With r2SCAN, we obtain for TaNbC2 [No. 164] (pressurized to 16 GPa) a relative volume variation of -5.443 %.
With r2SCAN, we obtain for Ti4SnC2Se [No. 187] (pressurized to 20 GPa) a relative volume variation of -9.821 %.
Calculations on Ca2PdAu3In2 [No. 156] (pressurized to 1 GPa) with r2SCAN yield a relative volume variation of -1.240 %.
Calculations on lead borophosphate [No. 152] (pressurized to 1.5 GPa) with HSE06 yield a relative volume variation of -1.482 %.